Simulation summary

Compound	Symmetry	Functional	DOS at EF [per eV per atom]
Sn2AgMg2	Cmmm, orthorhombic	r2SCAN meta-GGA	0.41